## rhombohedral Mn2Co4AlGe (R-3m, #166)
optB88-vdW results
density of states within about 0.2 eV of the Fermi level: 0.390 states/eV per atom
spin polarisation near the Fermi level: 94.29 %
largest spin moment on one atom: 2.809 μB